amorphous 55Al$_{2}$O$_{3}$–24.8SiO$_{2}$–12.4BaO–7.8SrO (mol%) was studied in r2SCAN+rVV10 (remark: a learned potential made the glass), where its harmonic heat capacity (500 K) equals 0.824 J/(g K) and its harmonic heat capacity (600 K) equals 0.867 J/(g K).